First-principles data

Crystal; Symmetry; System; Functional; Cubic forces at classical thermal displacements percent of harmonic; Four phonon percent of heat carrying phonons scattering; Tunnelling percent of conductivity
AlSbO4; I41md; 300 K; r²SCAN; 11; 2; 2